Simulation summary

r2SCAN run on Zr2AlSi2 (space group Immm, no. 71) finished: quadrupole coupling size (Al) = 5.88 MHz, highest NQR line (Al) = 1.62 MHz, field gradient Vzz (Si) = 2.59 ×10²¹ V/m², field gradient's asymmetry (Si) = 0.93
r²SCAN+rVV10 run on Rb2Ni2PtSe4 (space group Fmmm) finished: quadrupole coupling size (Ni) = 50.8 MHz, highest NQR line (Ni) = 25.9 MHz, field gradient Vzz (Se) = 6.71 ×10²¹ V/m², field gradient's asymmetry (Se) = 0.46
r2SCAN run on SrHAsO4 (space group P2/c, no. 13) finished: quadrupole coupling size (H) = 0.029 MHz, highest NQR line (H) = 0.029 MHz, field gradient Vzz (As) = -10.3 ×10²¹ V/m², field gradient's asymmetry (As) = 0.63, quadrupole coupling size (As) = 77.8 MHz, highest NQR line (As) = 41.4 MHz
r2SCAN run on Cr2MnSnN (space group P4/mmm, no. 123) finished: quadrupole coupling size (N) = 0.406 MHz, highest NQR line (N) = 0.380 MHz